Ti2SiBiTe2 (P-4m2, tetragonal) by BEEF-vdW => C33 145.3 GPa, C44 34.42 GPa, Poisson's ratio (Voigt–Reuss–Hill average) 0.286
Al2TeS4 (C2/m) by r2SCAN+D3(BJ) => conduction-band effective mass 0.43 m_0
NiZn7Pt (Fmm2, orthorhombic), at the lattice parameters of PtZn7Ag by DFT-PBEsol => B0 88 GPa
IrZr3 (Pm-3n, cubic) by DFT-PBEsol => E_form -0.47 eV/atom
Ba2IrO4 (I4/mmm), +0.8% biaxial strain in the (100) plane by PET-MAD-S 1.6 (machine-learned potential) => E_strained − E_unstrained 0.868 meV atom⁻¹, average in-plane stress (σxx + σyy)/2 (tensile > 0) 1.155 GPa
Co3Ir (Imm2, orthorhombic), biaxially strained by +1.6% in the (001) plane, cell otherwise fixed by DFT-PBEsol => net magnetization 1.30 μB/atom
Pt3Ta (I4/mmm, tetragonal) by hybrid DFT (HSE06) => C33 404.8 GPa, C44 140.6 GPa, Poisson's ratio (Voigt–Reuss–Hill average) 0.315, vL (polycrystal) 4.681 km/s, polycrystalline transverse sound velocity 2.432 km/s, θD from elastic constants 324.8 K
P (R-3m, rhombohedral) by SG4 => hole eff. mass (directional harmonic avg.) 1.599 m_0; vs measured: P (black phosphorus, Cmce): hole mass = 0.146 m_e (single crystal, cyclotron mass, field perpendicular to bc plane, 1.3-3.2 meV, cyclotron resonance)
ordered In0.6Al0.4P0.2Sb0.8 (C2, monoclinic), (001) in-plane biaxial strain of -1.5% by WC => conduction-band effective mass 0.05 m_0
Al3N2As (I-4m2, tetragonal), (001) in-plane biaxial strain of -0.75% by DFT (r2SCAN) => a-axis length 3.407 Å, c-axis lattice parameter 14.07 Å, ρ 3.737 g/cm3, nearest-neighbor distance averaged over all atoms 2.017 Å, d_min(As–first shell) 2.335 Å, d_max from As to its first coordination shell 2.335 Å
ordered AlP0.8Sb0.2 (R3m, rhombohedral), ε_[0001] = +0.75%, uniaxial by DFT (r2SCAN) => E_strained − E_unstrained 0.585 meV atom⁻¹, uniaxial stress σ (positive in tension) 1.112 GPa
C20H18 (C2, monoclinic) by DSH => theoretical Eg (direct) 5.644 eV
C2H4As4 (Cc) by B3LYP => theoretical E_gap 2.65 eV
Zn3NiGd2 (Pmm2, orthorhombic), uniaxial ε_[010] = +1.5%, ε⊥ = 0 by PET-OMat-S (machine-learned potential) => E_strained − E_unstrained 1.629 meV atom⁻¹, uniaxial stress σ (positive in tension) 1.734 GPa
GaCu3Pd4 (I4/mmm, tetragonal) by PET-MAD-S 1.6 (machine-learned potential) => average volume per atom 13.4 Å³ per atom
NiFeScGe2 (I-4m2, tetragonal) by DFT-PBEsol => theoretical E_gap 0.00 eV